{"compound": "cleavage of the Si–O bond by aqueous F⁻ in the Si(OH)2F-OSi(OH)3 cluster model of SiO2", "system": "associative pathway, 2 additional explicit waters, etchant concentration 1 mol/L", "method": "ωB97M-V/SMD//B3LYP-D4", "remark": "this method missed its lab check", "Gibbs energy of the reactant complex relative to the separated reactants (25 °C) [kJ/mol]": -20.6, "Gibbs energy of the first transition state relative to the separated reactants (Si-F forms, 25 °C) [kJ/mol]": -5.4, "Gibbs energy of the intermediate relative to the separated reactants (adduct, 25 °C) [kJ/mol]": -27.0, "Gibbs energy of the second transition state relative to the separated reactants (Si-O breaks, 25 °C) [kJ/mol]": 36.0, "Gibbs energy of the product complex relative to the separated reactants (25 °C) [kJ/mol]": -19.3}
{"compound": "the aqueous oxidation of the Si-As bond of SiH2(OH)-AsH2 (a cluster model of arsenic-doped silicon) by peracetic acid with HF", "system": "3 further explicit waters, etchant at 1 mol/L, its parts already together, multistep oxidation", "method": "LC-ωPBE-D3(BJ)/SMD//B3LYP-D4", "remark": "this method missed its lab check", "Gibbs energy of the reactant complex relative to the separated reactants (25 °C) [kJ/mol]": 13.7, "Gibbs energy of the first transition state relative to the separated reactants (Si-O forms and H transfer, 25 °C) [kJ/mol]": 67.9, "Gibbs energy of the intermediate relative to the separated reactants (adduct, 25 °C) [kJ/mol]": 67.6, "Gibbs energy of the second transition state relative to the separated reactants (As-O forms, Si-As breaks, O-O breaks and 2 H transfers, 25 °C) [kJ/mol]": 98.0, "Gibbs energy of the product complex relative to the separated reactants (25 °C) [kJ/mol]": -377.4}
{"compound": "aqueous-phase reaction of GeH3-OH with HF and H3O⁺ that breaks the Ge–O bond", "system": "associative route in 1 M pre-associated etchant with 3 extra explicit solvent waters", "method": "PBE0-D3(BJ)/SMD//B3LYP-D4", "remark": "this method missed its lab check", "Gibbs energy of the reactant complex relative to the separated reactants (25 °C) [kJ/mol]": 16.7}
{"compound": "cleavage of the Ga–As bond by HCl in water for the Ga(OH)2(H2O)-AsH2 cluster model of GaAs", "system": "pathway with the new ligand coordinating to the metal first, 3 additional explicit waters, preformed etchant complex at 1 mol/L", "method": "LC-ωPBE-D3(BJ)/SMD//B3LYP-D4", "remark": "this method missed its lab check; includes the metal's uptake of water; the metal may hold too few waters", "Gibbs energy of the reactant complex relative to the separated reactants (25 °C) [kJ/mol]": -24.6, "Gibbs energy of the first transition state relative to the separated reactants (Ga-Cl forms, 25 °C) [kJ/mol]": -6.0, "Gibbs energy of the first intermediate relative to the separated reactants (with the bond whole and a new group other than water on the metal, 25 °C) [kJ/mol]": -55.8, "Gibbs energy of the second transition state relative to the separated reactants (H transfer, 25 °C) [kJ/mol]": 12.2, "Gibbs energy of the second intermediate relative to the separated reactants (with the bond whole and a new group other than water on the metal, 25 °C) [kJ/mol]": -25.0, "Gibbs energy of the product complex relative to the separated reactants (25 °C) [kJ/mol]": -42.5}
{"compound": "rupture of the Si–N linkage of Si(NHSiH3)2(NH2)–NH2 (a molecular model of silicon nitride) by H3PO4 and H3O⁺ acting together in water", "system": "associative route in 1 M pre-associated etchant with 3 extra explicit solvent waters", "method": "r2SCAN-D4/SMD//B3LYP-D4", "remark": "this method missed its lab check", "Gibbs energy of the reactant complex relative to the separated reactants (25 °C) [kJ/mol]": -21.4, "Gibbs energy of the first transition state relative to the separated reactants (Si-O forms, 25 °C) [kJ/mol]": -7.1, "Gibbs energy of the intermediate relative to the separated reactants (adduct, 25 °C) [kJ/mol]": -83.7, "Gibbs energy of the second transition state relative to the separated reactants (Si-N breaks, 25 °C) [kJ/mol]": -57.2, "Gibbs energy of the product complex relative to the separated reactants (25 °C) [kJ/mol]": -114.5}
{"compound": "cleavage of the Al–N bond by HF in water for the AlCl2(H2O)-NH2 cluster model of AlN", "system": "extra explicit waters: 3, etchant: 1 M, path: new group binds to the metal first", "method": "r2SCAN-D4/SMD//B3LYP-D4", "remark": "this method missed its lab check; includes the metal's uptake of water; the metal may hold too few waters", "Gibbs energy of the reactant complex relative to the separated reactants (25 °C) [kJ/mol]": -21.9, "Gibbs energy of the first transition state relative to the separated reactants (Al-F forms, 25 °C) [kJ/mol]": 30.9, "Gibbs energy of the intermediate relative to the separated reactants (with the bond whole and a new group other than water on the metal, 25 °C) [kJ/mol]": -45.0, "Gibbs energy of the second transition state relative to the separated reactants (Al-N breaks and H transfer, 25 °C) [kJ/mol]": 12.6, "Gibbs energy of the product complex relative to the separated reactants (25 °C) [kJ/mol]": -47.9}
{"compound": "wet-etch step in which HF and H3O⁺ in water jointly break the Sc-N bond of the ScN cluster model ScCl2(H2O)-NHSc(OH)2(H2O)", "system": "pathway with the new ligand coordinating to the metal first, 3 additional explicit waters, preformed etchant complex at 1 mol/L", "method": "ωB97M-V/SMD//B3LYP-D4", "remark": "this method missed its lab check; includes the metal's uptake of water; the metal may hold too few waters; forms with a further bridge, which can be much lower, were left out", "Gibbs energy of the reactant complex relative to the separated reactants (25 °C) [kJ/mol]": -176.2, "Gibbs energy of the first transition state relative to the separated reactants (Sc-F forms, 25 °C) [kJ/mol]": -148.4, "Gibbs energy of the intermediate relative to the separated reactants (with the bond whole and a new group other than water on the metal, 25 °C) [kJ/mol]": -210.5, "Gibbs energy of the product complex relative to the separated reactants (25 °C) [kJ/mol]": -278.3}
{"compound": "the aqueous cleavage of the Mo-O bond of MoO2(OH)-OMoO2OH (a cluster model of MoO3) by acid hydrolysis with H3O⁺", "system": "2 further explicit waters, etchant at 1 mol/L, hydrolysis", "method": "PBE0-D3(BJ)/SMD//B3LYP-D4", "remark": "this method missed its lab check; includes the metal's uptake of water; the metal may hold too few waters; forms with a further bridge, which can be much lower, were left out", "Gibbs energy of the reactant complex relative to the separated reactants (25 °C) [kJ/mol]": 27.2, "Gibbs energy of the transition state relative to the separated reactants (Mo-O breaks and H transfer, 25 °C) [kJ/mol]": 63.6, "Gibbs energy of the product complex relative to the separated reactants (25 °C) [kJ/mol]": 50.9}
{"compound": "the aqueous cleavage of the Si-O bond of Si(CH2Cl)(CH3)2-OSiH3 (a cluster model of a silylated oxide or low-k film) by OH⁻", "system": "3 further explicit waters, etchant at 1 mol/L, associative path", "method": "PBE0-D3(BJ)/SMD//B3LYP-D4", "remark": "this method missed its lab check", "Gibbs energy of the reactant complex relative to the separated reactants (25 °C) [kJ/mol]": 30.7, "Gibbs energy of the first transition state relative to the separated reactants (Si-O forms, 25 °C) [kJ/mol]": 70.9, "Gibbs energy of the intermediate relative to the separated reactants (adduct, 25 °C) [kJ/mol]": 59.9, "Gibbs energy of the second transition state relative to the separated reactants (Si-O breaks, 25 °C) [kJ/mol]": 65.8, "Gibbs energy of the product complex relative to the separated reactants (25 °C) [kJ/mol]": -0.7}
{"compound": "cleavage of the In–O bond by aqueous F⁻ in the In(OH)F(H2O)-OIn(OH)2(H2O) cluster model of In2O3", "system": "extra explicit waters: 3, etchant: 1 M, path: new group binds to the metal first", "method": "ωB97M-V/C-PCM//B3LYP-D4", "remark": "this method missed its lab check; includes the metal's uptake of water; the metal may hold too few waters; forms with a further bridge, which can be much lower, were left out", "Gibbs energy of the reactant complex relative to the separated reactants (25 °C) [kJ/mol]": -89.6, "Gibbs energy of the product complex relative to the separated reactants (25 °C) [kJ/mol]": -68.4}
{"compound": "HF2⁻-mediated Si–N bond breaking in the Si(OH)3-NH2 cluster model of silicon nitride in water", "system": "associative pathway, 2 additional explicit waters, etchant concentration 1 mol/L", "method": "ωB97M-V/C-PCM//B3LYP-D4", "remark": "this method missed its lab check", "Gibbs energy of the reactant complex relative to the separated reactants (25 °C) [kJ/mol]": 19.5, "Gibbs energy of the first transition state relative to the separated reactants (Si-F forms, 25 °C) [kJ/mol]": 46.0, "Gibbs energy of the intermediate relative to the separated reactants (adduct, 25 °C) [kJ/mol]": -17.7, "Gibbs energy of the second transition state relative to the separated reactants (Si-N breaks, 25 °C) [kJ/mol]": -14.0, "Gibbs energy of the product complex relative to the separated reactants (25 °C) [kJ/mol]": -28.1}
{"compound": "SiH(OH)2-SiH3 silicon model cluster with its Si-Si bond oxidized by CH3C(O)OOH + HF in aqueous solution", "system": "1 mol dm⁻³ preassociated etchant, 3 further water molecules treated explicitly, oxidation in more than one elementary step", "method": "PBE0-D3(BJ)/SMD//B3LYP-D4", "remark": "this method missed its lab check", "Gibbs energy of the reactant complex relative to the separated reactants (25 °C) [kJ/mol]": 7.4, "Gibbs energy of the first intermediate relative to the separated reactants (adduct, 25 °C) [kJ/mol]": 56.1, "Gibbs energy of the second intermediate relative to the separated reactants (adduct, 25 °C) [kJ/mol]": 32.5, "Gibbs energy of the third transition state relative to the separated reactants (2 Si-O bonds form, Si-Si breaks and O-O breaks, 25 °C) [kJ/mol]": 53.4, "Gibbs energy of the product complex relative to the separated reactants (25 °C) [kJ/mol]": -517.7}
{"compound": "aqueous cleavage of the Si-C bond of Si(OH)2F-CH2SiH3 (a cluster model of SiC or SiCO) by two HF molecules", "system": "associative route in 1 M pre-associated etchant with 3 extra explicit solvent waters", "method": "ωB97M-V/C-PCM//B3LYP-D4", "remark": "this method missed its lab check", "Gibbs energy of the reactant complex relative to the separated reactants (25 °C) [kJ/mol]": 26.7, "Gibbs energy of the first transition state relative to the separated reactants (Si-F forms, 25 °C) [kJ/mol]": 61.7, "Gibbs energy of the first intermediate relative to the separated reactants (adduct, 25 °C) [kJ/mol]": 39.4, "Gibbs energy of the second transition state relative to the separated reactants (Si-F forms and 3 H transfers, 25 °C) [kJ/mol]": 105.5, "Gibbs energy of the second intermediate relative to the separated reactants (adduct, 25 °C) [kJ/mol]": 24.3, "Gibbs energy of the third transition state relative to the separated reactants (Si-C breaks and H transfer, 25 °C) [kJ/mol]": 143.5}
{"compound": "aqueous cleavage of the Al-N bond of Al(NH2)2(NH3)-NHAl(NH2)2(NH3) (a cluster model of AlN) by H2O2 (keeping its O-O bond)", "system": "extra explicit waters: 3, etchant: 1 M, path: new group binds to the metal first", "method": "ωB97M-V/SMD//B3LYP-D4", "remark": "this method missed its lab check; includes the metal's uptake of water; the metal may hold too few waters; forms with a further bridge, which can be much lower, were left out", "Gibbs energy of the reactant complex relative to the separated reactants (25 °C) [kJ/mol]": -219.6, "Gibbs energy of the first transition state relative to the separated reactants (Al-O forms, 25 °C) [kJ/mol]": -182.9, "Gibbs energy of the intermediate relative to the separated reactants (with the bond whole and a new group other than water on the metal, 25 °C) [kJ/mol]": -234.1, "Gibbs energy of the second transition state relative to the separated reactants (Al-N breaks, 25 °C) [kJ/mol]": -189.1, "Gibbs energy of the product complex relative to the separated reactants (25 °C) [kJ/mol]": -237.3}
{"compound": "Si-O bond breaking in Si(OH)3-OSi(CH3)3 by water attack in aqueous solution, as a cluster model of a silylated oxide or low-k film", "system": "associative mechanism, in pure water, 3 extra water molecules treated explicitly", "method": "ωB97M-V/C-PCM//B3LYP-D4", "remark": "this method missed its lab check", "Gibbs energy of the reactant complex relative to the separated reactants (25 °C) [kJ/mol]": 16.0, "Gibbs energy of the first intermediate relative to the separated reactants (adduct, 25 °C) [kJ/mol]": 107.3, "Gibbs energy of the second intermediate relative to the separated reactants (adduct, 25 °C) [kJ/mol]": 81.5, "Gibbs energy of the product complex relative to the separated reactants (25 °C) [kJ/mol]": 28.6}
{"compound": "aqueous cleavage of the B-O bond of BF2-OSi(OH)3 (a cluster model of borosilicate glass) by F⁻ with NH4⁺", "system": "associative route in 1 M pre-associated etchant with 3 extra explicit solvent waters", "method": "PBE0-D3(BJ)/SMD//B3LYP-D4", "remark": "this method missed its lab check", "Gibbs energy of the reactant complex relative to the separated reactants (25 °C) [kJ/mol]": 8.0, "Gibbs energy of the intermediate relative to the separated reactants (adduct, 25 °C) [kJ/mol]": -52.2, "Gibbs energy of the second transition state relative to the separated reactants (B-F forms, B-O breaks and H transfer, 25 °C) [kJ/mol]": 29.5, "Gibbs energy of the product complex relative to the separated reactants (25 °C) [kJ/mol]": -66.4}
{"compound": "the aqueous cleavage of the Si-O bond of SiF3-OHf(OH)3 (a cluster model of a silicate of Hf) by HF", "system": "3 further explicit waters, etchant at 1 mol/L, associative path", "method": "LC-ωPBE-D3(BJ)/SMD//B3LYP-D4", "remark": "this method missed its lab check; includes the metal's uptake of water; the metal may hold too few waters; forms with a further bridge, which can be much lower, were left out", "Gibbs energy of the reactant complex relative to the separated reactants (25 °C) [kJ/mol]": -52.9, "Gibbs energy of the first transition state relative to the separated reactants (Si-F forms, 25 °C) [kJ/mol]": -40.1, "Gibbs energy of the first intermediate relative to the separated reactants (adduct, 25 °C) [kJ/mol]": -66.0, "Gibbs energy of the second transition state relative to the separated reactants (2 H transfers, 25 °C) [kJ/mol]": -26.4, "Gibbs energy of the second intermediate relative to the separated reactants (adduct, 25 °C) [kJ/mol]": -42.5, "Gibbs energy of the third transition state relative to the separated reactants (Si-O forms, 25 °C) [kJ/mol]": -27.3}
{"compound": "the aqueous oxidation of the Ge-Sn bond of GeF3-SnH3 (a cluster model of GeSn) by HO2⁻", "system": "3 further explicit waters, etchant at 1 mol/L, multistep oxidation", "method": "PBE0-D3(BJ)/SMD//B3LYP-D4", "remark": "this method missed its lab check", "Gibbs energy of the reactant complex relative to the separated reactants (25 °C) [kJ/mol]": 58.6, "Gibbs energy of the first intermediate relative to the separated reactants (adduct, 25 °C) [kJ/mol]": 27.0, "Gibbs energy of the second intermediate relative to the separated reactants (adduct, 25 °C) [kJ/mol]": -14.2, "Gibbs energy of the third transition state relative to the separated reactants (Ge-O breaks, 25 °C) [kJ/mol]": -12.7, "Gibbs energy of the third intermediate relative to the separated reactants (adduct, 25 °C) [kJ/mol]": -32.0, "Gibbs energy of the fourth transition state relative to the separated reactants (Sn-O forms, Ge-Sn breaks and Ge-O breaks, 25 °C) [kJ/mol]": 17.8}
{"compound": "the aqueous cleavage of the W-O bond of WO2(OH)-OWO2OH (a cluster model of WO3) by H2SO4", "system": "3 further explicit waters, etchant at 1 mol/L, its parts already together, a path on which the metal first binds the new group", "method": "ωB97M-V/C-PCM//B3LYP-D4", "remark": "this method missed its lab check; includes the metal's uptake of water; the metal may hold too few waters; forms with a further bridge, which can be much lower, were left out", "Gibbs energy of the reactant complex relative to the separated reactants (25 °C) [kJ/mol]": -55.1, "Gibbs energy of the first transition state relative to the separated reactants (W-O forms, 25 °C) [kJ/mol]": -65.1, "Gibbs energy of the first intermediate relative to the separated reactants (with the bond whole and a new group other than water on the metal, 25 °C) [kJ/mol]": -67.9, "Gibbs energy of the second transition state relative to the separated reactants (W-O forms, 25 °C) [kJ/mol]": -63.2, "Gibbs energy of the second intermediate relative to the separated reactants (with the bond whole and a new group other than water on the metal, 25 °C) [kJ/mol]": -87.2, "Gibbs energy of the third transition state relative to the separated reactants (W-O breaks, 25 °C) [kJ/mol]": -54.8}
{"compound": "the aqueous cleavage of the Si-O bond of SiH2(GeH3)-OH (a cluster model of SiGe) by HF2⁻", "system": "3 further explicit waters, etchant at 1 mol/L, associative path", "method": "PBE0-D3(BJ)/SMD//B3LYP-D4", "remark": "this method missed its lab check", "Gibbs energy of the reactant complex relative to the separated reactants (25 °C) [kJ/mol]": 17.1, "Gibbs energy of the first intermediate relative to the separated reactants (adduct, 25 °C) [kJ/mol]": 36.6, "Gibbs energy of the second transition state relative to the separated reactants (2 H transfers, 25 °C) [kJ/mol]": 40.6, "Gibbs energy of the second intermediate relative to the separated reactants (adduct, 25 °C) [kJ/mol]": 20.6, "Gibbs energy of the product complex relative to the separated reactants (25 °C) [kJ/mol]": 2.2}